Computed values

- otherwise H-covered 4H-SiC(11-20), reaction CH3* + H* → CH2* + H2(g) (elimination from an adsorbed fragment; the group's H leaves with the other site's H) at two bonded surface atoms (Si-CH3 and C-H), 1.07 nm² cell: RPBE//r2SCAN+rVV10 (remark: not checked against measurements) activation energy 4.40 eV
- hexagonal B2Ti (space group P6/mmm), point defect Mn_B: r2SCAN meta-GGA (remark: not checked against measurements; may not be converged with the cell's size) defect formation energy of dissolved Mn, chemical potentials fixed by bulk Mn and bulk B 6.12 eV
- hydroxylated m-ZrO2(001) at a bridging OH coverage of 7.5 nm⁻², C atom (in C6H17HfN2O; bonded to 3 H and N; one of 2 alike) of the adsorbed product of the step O-Hf(NEtMe)3* + H2O → O-Hf(NEtMe)2(OH)* + HNEtMe (earlier: Hf(NEtMe)4 binds at O-H and loses NEtMe as HNEtMe), at a coverage of 0.93/nm²: HSE06 ΔSCF on r2SCAN+rVV10 geometries (remark: its lab check passed, but had no case like this; the product may have lower forms) C 1s core-level binding energy (CLBE, from the surface's pre-adsorption vacuum level, aligned to one measured peak) 290.21 eV
- amorphous GaZnO_x (Ga/Zn = 1/1), O atom (neighbours Ga at 1.81 Å (which has 4 O), Ga at 1.92 Å (5 O), Zn at 1.94 Å (4 O)), undefected host, quenched structure no. 3, broadening width 1 eV, energies corrected to reproduce the experimental peak in ZnO: LAK with a full core hole on r2SCAN geometries (remark: such values missed their lab check; a learned potential made the glass) E_onset (O K-edge, σ = 0.25 Mb) 532.27 eV, absorption-weighted mean photon energy ⟨E⟩ at the O K edge from 528 to 548 eV 538.73 eV, oxygen K-edge absorption peak energy (1st of 3 peaks) 534.8 eV, energy position of oxygen K-edge XANES peak 2 of 3 536.6 eV, O K-edge absorption peak energy (3rd of 3 peaks) 539.0 eV
- interstitial O in amorphous In-Zn oxide (In:Zn = 2:1), at a site where it rests at charge 0 as a peroxide ion, with O bonded to In at 2.21 Å, In at 2.37 Å, and O bonded to In at 2.18 Å, In at 2.18 Å: HSE06 (relaxed in HSE06) (remark: a learned potential made the glass; not checked against measurements, and a related check on crystals missed; one site in one model; includes a lasting rearrangement of the glass) E_CBM - E(−1/0) -0.04 eV, E_CBM - E(−2/−1) 1.26 eV, E(−2/0) - E_VBM 1.40 eV, E(−1/0) - E_VBM 2.05 eV, E(−2/−1) - E_VBM 0.75 eV
- reactant complex (RC) of the protolysis Al(OH)2F(g) + H2O(g) → Al(OH)3(g) + HF(g), 2S+1 = 1: ωB97X-D3(BJ) r(H–F) for the bond made in the reaction 3.55 angstrom, H-F MBO (bond formed on reaction) 0.00
- Co_Ir at the IrAl(110)/α-quartz SiO2(0001) coincidence interface with O-terminated SiO2, A = 1.27 nm² per solute, coincidence lattice of 10:6 surface meshes, azimuthal rotation 0°, SiO2 strained by 1.4% and -0.6%: RPBE (remark: the same calculation in r2SCAN missed its lab check; an idealized interface, with no sites tried inside the SiO2; the partner has distorted; the conductor would break within itself first; the fracture surfaces are metastable; the bare oxygen-rich face may have a lower form) change in Griffith work of interfacial separation per solute atom (Rice-Wang, negative if embrittling), solute on the IrAl fracture surface 0.24 eV
- GeSe (amorphous), reaction Ge-Se + CH3OH → Ge-OCH3 + H-Se of one molecule with one Ge-Se bond, attack on Ge bonded to 3 Se and 1 Ge at one representative 2.42 Å bond, leaving Se bonded to 2 Ge, 93° bond angle at that Se: r2SCAN on r2SCAN+rVV10 geometries (remark: the same calculation in r2SCAN+rVV10 missed its lab check on reaction energies; a learned potential made the glass; other bonds change too) reaction energy relative to the gas-phase molecule and the pristine glass (negative = exothermic) 2.13 eV
- HfSiO4 (space group I41/amd), F on O's site next to interstitial H, charge +1, spin 1/2, about C1 symmetry, nucleus: O with 1 Si at 1.60 Å and 2 Hf at 2.20 to 2.24 Å, 2.61 Å from the atom with the most spin: PBEsol on HSE06 geometries (remark: this charge is never the stable one) isotropic hyperfine parameter a for ¹⁷O -8.52 MHz, A_dip(¹⁷O) (A∥ = A_iso + 2A_dip) -4.03 MHz, nuclear quadrupole coupling constant of ¹⁷O 3.12 MHz, Voronoi spin population of the atom 0.024 electrons
- subsurface sulfur occupying an interstitial position in Si-terminated NiSi2(111), 2.0 × 10¹⁴ S atoms/cm², most stable position in the 2.58–5.16 Å depth range: RPBE on rescaled rev-vdW-DF2 geometries (remark: the same calculation in rev-vdW-DF2 missed its lab check on pure metals; a whole plane shifted sideways, so it may depend on the slab's size) absorption energy (S referenced to gas-phase H2S − H2, negative = exothermic) 3.67 eV, E − E(S on surface) 4.22 eV
- decomposition of surface-bound (CH3)2NNH2 to surface-bound CH3N(CH2)NH2 and H on Mo(110) with 1.7 coadsorbed C6H6 per nm², slab area 1.75 × 10⁻¹⁴ cm² per cell: harmonic transition-state theory on r2SCAN+rVV10//rev-vdW-DF2 (remark: the same calculation in rev-vdW-DF2 missed its lab check on clean surfaces' barriers; any barrier to entering the layer is left out; may be too fast, as any rise to the separated fragments isn't counted) log₁₀ of the reaction probability per gas-surface collision at 300 °C, without blocking by the layer 0.0
- clean GaN(10-10) surface with one substitutional magnesium atom at the nearest like top-layer site not directly bonded to the reacting site, reaction NH3(g) → NH2* + H* (dissociative adsorption; NH2 goes to the Ga atom and H to the N atom) at two bonded surface atoms (bare Ga and bare N), slab model with a 1.32 nm² lateral cell: RPBE//r2SCAN+rVV10 (remark: r2SCAN+rVV10 missed its lab check on barriers) E_TS relative to separated reactants -0.11 eV, ΔE‡_rev 1.72 eV
- tungsten substituting for gallium near the interface of amorphous HfO2 on amorphous InGaZnO4, 1.4 Å into the a-InGaZnO4 from interface 1: HSE06 hybrid DFT (remark: one site in one model; shallow levels aren't counted; includes a wider rearrangement of the stack) Fermi-level-independent charge state in the band gap of amorphous InGaZnO4 3 e
- GaInO4Zn, recoiling O atom, layered Ga/Zn-ordered structure (b < a < c), PKA bonded to 2 Ga and 2 Zn, 182-atom supercell at 0 K, recoil along [0.39 -1 -0.17], 62° from aiming at a bonded neighbour, passing 0.5 Å from the O atom 4.2 Å ahead, one trajectory after a 14.3 eV recoil: r2SCAN molecular dynamics (remark: may be off, as a trajectory didn't conserve energy well) d_min(In–In) reached in the cell 3.18 angstrom, d_min(In–O) reached in the cell 1.95 angstrom, d_min(In–Zn) reached in the cell 3.28 angstrom, d_min(O–O) reached in the cell 1.33 angstrom, d_min(O–Zn) reached in the cell 1.64 angstrom, d_min(Zn–Zn) reached in the cell 2.68 angstrom
- diamond(001)-2×1, otherwise covered with H, reaction CH3* + H* → CH4(g) (recombinative desorption) at the two atoms of one dimer (C-CH3 and C-H), slab model with a 1.01 nm² lateral cell: r2SCAN+rVV10 (remark: this method missed its lab check on barriers; a higher saddle may lie on the way; the saddle covers only part of the step) activation energy 3.92 eV, backward barrier from the adsorbed products 1.05 eV
- rhombohedral BaO3Ti, point defect Be_Ba: r2SCAN with HSE06 band edges (remark: the carriers may be the host's own; a charge may not be stable) max. stable charge state q 2 e
- amorphous InGaO_x (In/Ga = 1/1), O atom (bonded to 1 In and 2 Ga; 2.51 Å from the defect) at interstitial H (charge +1; as a hydroxyl; nearest metals In at 2.5 Å, Ga at 2.5 Å, Ga at 2.7 Å, Ga at 3.1 Å and Ga at 3.1 Å): LAK on r2SCAN geometries (remark: such values missed their lab check; a learned potential made the glass; includes a lasting rearrangement of the glass) C_Q(¹⁷O) 3.78 MHz
- hydroxylated α-Al2O3(0001) with 15.3 bridging OH/nm², reaction O-AlEt2* + OH → O-AlEt(OH)* + Et (ligand's substitution by a radical; following O-H* + AlEt3 → O-AlEt2* + C2H6; the grafted Al is bonded to one O and one OH of the surface), slab model with a 1.37 nm² lateral cell: r2SCAN+rVV10 (remark: not checked against measurements) reaction energy from separated reactants to separated products -2.62 eV
- gaseous Mn(EtCp)(OH)⁻, quintet, anion of: (ethylcyclopentadienyl)(hydroxo)manganese: B2GP-PLYP-D3(BJ)//ωB97X-D3(BJ) electronic energy at spin multiplicity 7 referenced to multiplicity 5 0.11 eV
- S_O defect near the amorphous HfO2/1L WS2 interface, 6.0 Å into the amorphous HfO2 from interface 1, at a site bonded to 3 Hf, Fermi level at the VBM of monolayer WS2, against orthorhombic S8 and O2 molecules: HSE06+D3(BJ) (remark: one site in one model; not checked against measurements) E_form(q = +2) 1.99 eV, E_form(q = +1) 3.20 eV, E_form(q = 0) 3.18 eV
- amorphous multicomponent oxide with In, Ga and Zn cations in a mole ratio of 2:1:3, Zn atom (bonded to 4 O; 3.72 Å from the defect) at an O vacancy holding two H (charge +2; as one H on metal and a hydroxyl; the missing O was bonded to 2 In and 2 Zn; nearest metals In at 2.1 Å, In at 2.2 Å, Zn at 2.6 Å, Zn at 3.1 Å and Zn at 3.2 Å): r2SCAN meta-GGA (remark: such values missed their lab check; a learned potential made the glass) ⁶⁷Zn quadrupolar coupling constant C_Q -15.4 MHz, asymmetry η_Q of the quadrupole coupling tensor 0.69
- A-type La2O3, nearest-neighbor F_O–Hf_La pair, charge -1, spin 1/2, on the O site with 6 La at a mean 2.73 Å, about C1 symmetry, nucleus: La with 6 O at 2.35 to 2.91 Å and 1 F at 2.76 Å, with the most spin: HSE06 hybrid DFT (remark: the cell is far too small for this state; the isotropic part lacks core polarization) ¹³⁹La Fermi contact hyperfine coupling 38.4 MHz, axial component T of the ¹³⁹La A-tensor (A∥ = a_iso + 2T) 8.71 MHz
- the reaction Rh(cyclo[CH2CHCHCHCHCH])(EtCp)* → Rh(EtCp)* + cyclo[CH2CHCHCHCHCH]* on Rh(100): optB88-vdW//rev-vdW-DF2 (remark: the same calculation in rev-vdW-DF2 missed its lab check; an adsorbate's ring lies on the surface, and has nearly left its metal; the barrier may be far too high, as the path may not begin at the reactant's lowest pose) forward barrier E_a,fwd, referenced to the adsorbed reactant 0.76 eV
- bimolecular gas-phase addition step H2S + RuOF4 → Ru(OH)(SH)F4: ωB97X-D3(BJ) Hirshfeld partial charge on the Ru atom of the first reactant 1.00 e, r(H-S) for the reacting bond of reactant 2 1.34 angstrom, MBO of the reacting H–S bond in reactant 2 0.99
- gas-phase dissociative ionization e⁻ + SbH2(NEt2) → SbH(NEt2)⁺ + H + 2 e⁻: PBE0-D3(BJ)//ωB97X-D3(BJ) (remark: not checked against measurements) thermodynamic threshold (T = 0 K) 9.09 eV
- Cu diffusion along the coincidence interface between Ru (0001) and the Ti-terminated (111) face of TiN, lattices matched 16:13 by surface cells, in-plane rotation 13.9°, TiN lattice strained to fit by 0.3% and 0.3%: r2SCAN meta-GGA (remark: this method missed its lab check; an idealized interface) energy of substitutional Cu relative to the lowest-energy Cu configuration there 0.00 eV, relative energy of the substitutional Cu–vacancy pair on Ru sites, referenced to the most stable Cu state there 1.56 eV
- reactant complex (RC) of the protolysis MoBr4(g) + HCOOH(g) → Mo(HCOO)Br3(g) + HBr(g), spin triplet: ωB97X-D3(BJ) Mo-Br internuclear distance for the bond broken in going from reactants to products 2.42 angstrom, Mo-Br Mayer bond order (bond broken by the reaction) 0.99, H-O internuclear distance for the bond broken in going from reactants to products 0.99 angstrom, H-O Mayer bond order (bond broken by the reaction) 0.90, r(Mo–O) for the bond made in the reaction 2.25 angstrom, Mo-O MBO (bond formed on reaction) 0.26
- SiF3N(CH3)2(ads) → SiF2N(CH3)2(ads) + F(ads) on clean Si-terminated ZrSi2(021), axes c < a < b: RPBE//rev-vdW-DF2 E_TS relative to the gas-phase reactant 0.90 eV
- gaseous GeMe2Cl, name: chlorodimethylgermanium: binary-encounter-Bethe (BEB) theory on G0W0 levels//ωB97X-D3(BJ) (remark: not checked against measurements) total electron-impact ionization cross section Q_ion(70 eV) 13.7 Å², total electron-impact ionization cross section Q_ion(100 eV) 13.0 Å², total electron-impact ionization cross section Q_ion(200 eV) 9.88 Å², total electron-impact ionization cross section Q_ion(500 eV) 5.59 Å², total electron-impact ionization cross section Q_ion(1000 eV) 3.34 Å²
- gaseous NbO(NH2)3, name: triamidooxoniobium: binary-encounter-Bethe (BEB) theory on G0W0 levels//ωB97X-D3(BJ) (remark: not checked against measurements; a structure keeps a stray imaginary mode) maximum total ionisation cross section by electron impact 15.3 Å², peak position of the electron-impact ionization cross section 79 eV
- tetragonal O3SrTi, nearest-neighbor Al_Ti–H_i pair, charge +1, spin 1/2, about C1 symmetry, nucleus: Al with 6 O at 1.85 to 2.06 Å and 1 H at 2.06 Å, part of the defect, 1.89 Å from the atom with the most spin: PBEsol on HSE06 geometries (remark: some of the distortion may be the host's own; the isotropic part lacks core polarization) ²⁷Al Fermi contact coupling A_iso -19.0 MHz, ²⁷Al anisotropic hyperfine constant b (A∥ = a + 2b) -0.62 MHz
- gaseous AlH2(OH2), name: aquadihydridoaluminium: G0W0@ωB97X-D3(BJ)//ωB97X-D3(BJ) (remark: not checked against measurements) ionization energy of occupied level 1, counted from the highest, degenerate levels grouped 6.9 eV, ionization energy of occupied level 2, counted from the highest, degenerate levels grouped 10.4 eV, ionization energy of occupied level 3, counted from the highest, degenerate levels grouped 10.7 eV, ionization energy of occupied level 4, counted from the highest, degenerate levels grouped 12.3 eV, ionization energy of occupied level 5, counted from the highest, degenerate levels grouped 12.8 eV, ionization energy of occupied level 6, counted from the highest, degenerate levels grouped 15.6 eV